DFT results

Formula	System	Theory	Remark	Result
adsorbed atomic Cl on Si-terminated Mo3Si(110) precovered with 5.9 × 10¹⁴ O atoms/cm²	1.35 nm² surface supercell	r2SCAN+rVV10//rev-vdW-DF2	the same calculation in rev-vdW-DF2 missed its lab check on clean surfaces	ΔE_ads (negative for stable adsorption) -3.42 eV; adsorption energy difference from the bare surface (positive if weaker) -0.07 eV
atomic Cl on Si-terminated CoSi2(111) with 9.0 Cl per nm² preadsorbed	1.12 nm² surface supercell	RPBE//rev-vdW-DF2	the same calculation in rev-vdW-DF2 missed its lab check on clean surfaces; the surface itself rearranges; the layer rearranges into a higher form than its reference, and a lower one may exist; may include a further rebuilding of the surface	ΔE_ads (negative for stable adsorption) -1.73 eV; adsorption energy difference from the bare surface (positive if weaker) 1.02 eV
SiBr4 on clean monoclinic HfO2(-111)	intact molecule, surface coverage 0.76 nm^-2	rev-vdW-DF2//r2SCAN+rVV10	not checked against measurements; at best metastable, as a reacted form is lower in r2SCAN+rVV10; a bond of the surface opens	binding energy to the surface (negative if bound) -0.99 eV
Al(CH3CH(CH2)CH3)2(dmap) adsorbed on Al-terminated NiAl(100)	dmap: 1-dimethylamino-2-propoxide	r2SCAN+rVV10//rev-vdW-DF2	the same calculation in rev-vdW-DF2 missed its lab check	ΔE_ads (negative for stable adsorption) -2.76 eV; E_form (ref. Al(s), CH4(g), H2O(g), NH3(g), H2(g)) 6.43 eV